Simulation summary

compound  space group  system  theory  result  lab value
ilmenite-type zinc metatitanate  -  -  r2SCAN  lattice constant a 5.071 Å; lattice constant c 13.87 Å; density 5.199 g/cm³; mean distance to the nearest neighbour 1.900 Å; shortest distance between two atoms 1.871 Å  a = 5.08, c = 13.933 Å (ilmenite), density = 5.16 g/cm³
coesite (silicon dioxide)  C2/c  Sb incorporated on the Si sublattice (Sb_Si) (site 2 of 2), site fraction 1/8  PBEsol  lattice constant a 7.337 Å; lattice constant b 12.59 Å; lattice constant c 7.687 Å; mean distance from the doped site to its 4 nearest neighbours 1.983 Å; change in volume per atom 7.143 %  -
TiPtSi2  Pmn21  -  PBEsol  lattice constant a 3.545 Å; lattice constant b 5.468 Å; lattice constant c 6.242 Å; density 8.210 g/cm³; mean distance to the nearest neighbour 2.511 Å; shortest distance between two atoms 2.494 Å  -
ordered Ga0.5Al0.5Sb  P-4m2  Zn incorporated on the Ga sublattice (Zn_Ga), site fraction 1/8  LDA  lattice constant a 4.304 Å; lattice constant c 6.089 Å; mean distance from the doped site to its 4 nearest neighbours 2.586 Å; change in volume per atom -0.394 %  -
LiCd  Fd-3m  Mn incorporated on the Li sublattice (Mn_Li), site fraction 1/16  LDA  lattice constant a 6.459 Å; mean distance from the doped site to its 8 nearest neighbours 2.798 Å; change in volume per atom -0.797 %  -
TiNbGe4  Amm2  -  PBE  lattice constant a 3.748 Å; lattice constant b 3.709 Å; lattice constant c 14.40 Å  -
ordered Cd0.8Zn0.2Se  I-4m2  -  r2SCAN  lattice constant a 4.257 Å; lattice constant c 30.44 Å  -
HfOs2  P63/mmc  -  PBE  lattice constant a 5.209 Å; lattice constant c 8.569 Å  a = 5.184, c = 8.468 Å (C14)